First-principles data

* HfNTa (#156): r2SCAN formation enthalpy -1.22 eV atom⁻¹
* Sn2Te5 (#12): HSEsol formation enthalpy -0.09 eV atom⁻¹
* Br6HoNa2Rb (#5): r2SCAN+rVV10 formation enthalpy -1.97 eV atom⁻¹
* NiO4Ta (#109): r2SCAN formation enthalpy -2.19 eV atom⁻¹
* CaGeMnO4 (#62): r2SCAN+U formation enthalpy -2.46 eV atom⁻¹
* AgGaO4Zn2 (#121): r2SCAN formation enthalpy -1.45 eV atom⁻¹
* HgSn2As2 (R-3m): r2SCAN+rVV10 formation enthalpy -0.02 eV atom⁻¹
* ordered Mg0.8Cd0.2S (#119): r2SCAN formation enthalpy -1.48 eV atom⁻¹
* B2CoFe4Si (#140): r2SCAN formation enthalpy -0.22 eV atom⁻¹
* La2NiSi (#38): r2SCAN+rVV10 formation enthalpy -0.57 eV atom⁻¹
* Y2Fe2Ni15 (R-3m): r2SCAN formation enthalpy -0.19 eV atom⁻¹
* AlMnTh (#74): r2SCAN formation enthalpy -0.30 eV atom⁻¹
* SrTa6O16 (Amm2): r2SCANh formation enthalpy -3.18 eV atom⁻¹
* GeNNa (#186): r2SCAN+rVV10 formation enthalpy -0.27 eV atom⁻¹
* CoSnU (#189): r2SCAN formation enthalpy -0.21 eV atom⁻¹
* CdO4Sr3 (#65): r2SCAN formation enthalpy -2.52 eV atom⁻¹
* MgNi2Y2 (#127): r2SCAN formation enthalpy -0.32 eV atom⁻¹
* BiMg2MnO6 (#1): r2SCAN+U formation enthalpy -2.07 eV atom⁻¹
* AsHf (#198): r2SCAN formation enthalpy -0.96 eV atom⁻¹
* BaCdGa4O8 (Imm2): HSEsol formation enthalpy -2.07 eV atom⁻¹
* OsTaZr (#129): r2SCAN formation enthalpy -0.39 eV atom⁻¹
* Cu2S2Se2SiZn (#1): r2SCAN formation enthalpy -0.58 eV atom⁻¹
* DyScSb (P4/nmm): r2SCAN formation enthalpy -1.00 eV atom⁻¹
* AgCd2Rb (#160): vdW-DF3-opt2 formation enthalpy -0.04 eV atom⁻¹
* HoPt3 (Pm-3m): r2SCAN formation enthalpy -1.14 eV atom⁻¹
* Ca5OSn3 (#140): r2SCAN formation enthalpy -1.25 eV atom⁻¹
* Nb5Ta2W5 (#12): r2SCAN formation enthalpy -0.04 eV atom⁻¹
* In4MgNi (#123): r2SCAN+rVV10 formation enthalpy -0.08 eV atom⁻¹
* In3RbS5 (#10): r2SCAN+rVV10 formation enthalpy -0.97 eV atom⁻¹
* CFe6Zn2 (#123): r2SCAN formation enthalpy 0.08 eV atom⁻¹
* AgHgAsO4 (Fdd2): r2SCAN formation enthalpy -0.87 eV atom⁻¹
* CaPb2Tl (#131): r2SCAN formation enthalpy -0.36 eV atom⁻¹